First-principles data

Q: What does r2SCAN+rVV10 give for YAlO$_{3}$ (R-3c)?
A: The theoretical density is 5.43 g/cm³, the formation energy ΔE$_{cp}$ relative to the most competing phases is 25 meV per atom and the cohesive energy is 7.01 eV per atom.
In the lab, YAlO3 (orthorhombic, Pnma) shows a density of 5.35 g/cm³ (single crystal, undoped).

Q: What does GGA-PBEsol give for ThTc$_{2}$B$_{2}$ (Fddd)?
A: The theoretical density is 9.98 g/cm³ and the density of states at the Fermi energy is 0.82 per eV per atom.

Q: What does r²SCAN give for LaTeF (P4/nmm)?
A: The theoretical density is 6.67 g/cm³, the formation energy ΔE$_{cp}$ relative to the most competing phases is 49 meV per atom and the cohesive energy is 5.38 eV per atom.

Q: What does r2SCAN+rVV10 give for KAcTe$_{2}$ (Fm-3m)?
A: The theoretical density is 6.39 g/cm³, the formation energy ΔE$_{cp}$ relative to the most competing phases is 161 meV per atom and the cohesive energy is 4.04 eV per atom.

Task: estimate the r2SCAN+rVV10 result for Hf$_{3}$VGeBi (P4/nmm).
Answer: theoretical density 11.55 g/cm³, formation energy ΔE$_{cp}$ relative to the most competing phases 133 meV per atom, cohesive energy 5.64 eV per atom and density of states at the Fermi energy 0.81 per eV per atom

Q: What does r²SCAN give for PbCu$_{2}$SiS$_{4}$ (Cc)?
A: The theoretical density is 4.90 g/cm³, the formation energy ΔE$_{cp}$ relative to the most competing phases is 65 meV per atom and the cohesive energy is 3.91 eV per atom.
Measurements on PbCu2SiS4 (α, trigonal) find a density of 5.0664 g/cm³ (calculated from X-ray cell).

Q: What does r2SCAN+D4 give for beta-ZrNCl?
A: The theoretical density is 4.45 g/cm³ and the formation energy ΔE$_{cp}$ relative to the most competing phases is -189 meV per atom.

Task: estimate the r²SCAN result for ErPdGa$_{2}$ (Cmcm).
Answer: theoretical density 9.56 g/cm³, formation energy ΔE$_{cp}$ relative to the most competing phases -35 meV per atom and density of states at the Fermi energy 0.38 per eV per atom